[GGA-PBEsol] Ga3Al3Sb2P4 (space group #8): mixing enthalpy with respect to Cm GaAlP2 and Cm GaAlSb2 = 30.16 meV per atom